Calculations on Ba2 Se1 Sr2 Te7 Ti2 (P1, No. 1) with DFT (PBEsol) yield a formation energy per atom of -1.28 eV per atom.
With HSE12s, we obtain for Ge1 O8 Zr3 (I-42m, No. 121) ((110) biaxial strain, ε∥ = +2%, ε⊥ = 0) a calculated electronic band gap of 5.87 eV.
With TASK, we obtain for CaBr3 (P-1) (on the lattice of SrBr3) a calculated smallest direct gap of 2.329 eV.
Calculations on Ag1 Al1 Ni2 O4 (I-42m, No. 121) (biaxial ε∥ = +2.4%, (110) plane) with HSE03 yield a calculated electronic band gap of 1.80 eV.
With DFT (LDA), we obtain for rock salt InN (under uniaxial strain of -1% in the [111] direction) an elastic strain energy of 1.147 meV atom⁻¹ and an applied uniaxial stress (σ > 0 for tension) of -3.091 GPa.
Calculations on Ti2WMoS2Se6 (Pmm2) (+2% biaxial strain in the (010) plane) with vdW-DF-cx yield a DOS near EF (about ±0.4 eV) of 0.590 states/eV per atom.
With r2SCAN+D3(BJ)-ATM, we obtain for ZrIrCu (Cmcm) an average volume per atom of 16.2 A^3/atom.
Calculations on Au1 S2 (Pa-3, No. 205) with DFT (LDA) yield a DOS near EF (about ±0.4 eV) of 0.426 states/eV per atom.
With DFT (PBEsol), we obtain for TiNb2CN2 (P3m1) an average volume per atom of 10.6 A^3/atom.
With DFT (LDA), we obtain for H1 O2 Ta1 (R3m, No. 160) an average volume per atom of 9.5 A^3/atom.
Calculations on Ge4 Pb3 Sn1 (P3m1, No. 156) with BEEF-vdW yield an average volume per atom of 33.4 A^3/atom.
With MACE-MPA-0+D3(BJ) (machine-learned potential), we obtain for HfSeH2 (R-3m) a formation energy per atom of -0.87 eV per atom.
Calculations on As3 Ga1 In3 Sb1 (Cm, No. 8) with hybrid DFT (HSE06) yield an electron effective mass m* of 0.02 m₀.
With MACE-MPA-0 (machine-learned potential), we obtain for Ag1 Lu1 Se3 Sr1 (Cmcm, No. 63) a formation energy per atom of -1.49 eV per atom.
With DFT (r2SCAN), we obtain for N1 Nb2 Ti1 (P4/nmm, No. 129) (in the unit cell of HfNb2N) a lowest ω_opt(Γ) (< 0 if imaginary) of 79.01 cm^-1.
With r2SCAN+rVV10, we obtain for Bi1 In1 Lu2 O6 (R3, No. 146) an average volume per atom of 14.0 A^3/atom.
Calculations on Cu1 O1 S1 Sc1 (R-3m, No. 166) with DFT (PBEsol) yield a bulk modulus of 137 GPa.
Calculations on InGa3AlAs2Sb3 (Cm) with DFT (PBEsol) yield an average volume per atom of 27.2 A^3/atom.
With SevenNet-l3i5 (machine-learned potential), we obtain for Sr2TaNbO7 (Cm) (-1.5% biaxial strain in the (001) plane) an elastic strain energy of 2.052 meV atom⁻¹ and a mean in-plane stress σ∥ (positive = tensile) of -1.224 GPa.
With HSE06+BSE, we obtain for O2 S1 Sc1 Y1 (P4mm, No. 99) an index of refraction at 589 nm (excitons included) of 2.337.
With PET-OMat-S (machine-learned potential), we obtain for Pb5SeTe4 (C2/m) (+2% biaxial strain in the (010) plane) an elastic strain energy of 5.556 meV atom⁻¹ and a mean in-plane stress σ∥ (positive = tensile) of 1.249 GPa.
With PET-OMat-S (machine-learned potential), we obtain for La4 Ni3 Pt1 Zn2 (Cm, No. 8) a bulk modulus of 74 GPa.
With DFT (r2SCAN), we obtain for Cs3RbS2 (P-4m2) (at 0.5 GPa) an εs of 6.4.
Calculations on P1 Ta1 (I41md, No. 109) with hybrid DFT (HSE06) yield a formation energy per atom of -1.11 eV per atom.
Calculations on Nb1 Rh4 Sn2 V1 (Cmmm, No. 65) with optPBE-vdW (remark: not the ground state) yield a formation energy per atom of -0.40 eV per atom.
Calculations on Ga1 Si1 Ti1 (Cmcm, No. 63) (under uniaxial strain of +1.6% in the [010] direction) with DFT (PBEsol) (remark: without LO-TO splitting) yield a highest Γ-point phonon frequency of 402 cm^-1.
With DFT (PBEsol), we obtain for As1 Ca2 Mg1 N1 (P4/mmm, No. 123) an average volume per atom of 18.8 A^3/atom.
Calculations on Cd1 Hg1 Mg2 S2 Se2 (Pmm2, No. 25) with DFT (LDA) yield an average volume per atom of 24.8 A^3/atom.
With LDA (VWN), we obtain for S2 Se5 Sn4 Te1 (P3m1, No. 156) a DOS near EF (about ±0.4 eV) of 0.181 states/eV per atom.
Calculations on Pd5 Tl1 (Cmmm, No. 65) with PET-OMat-S (machine-learned potential) (remark: without LO-TO splitting) yield a highest Γ-point phonon frequency of 183 cm^-1.
With WC, we obtain for Ga1 Nb1 Pd1 (P-6m2, No. 187) an average volume per atom of 15.5 A^3/atom.
Calculations on Ba1 Ca1 F4 (Cmcm, No. 63) with DFT (r2SCAN) (remark: doubtful) yield a hole effective mass (harmonic mean over directions) of 4.457 m₀.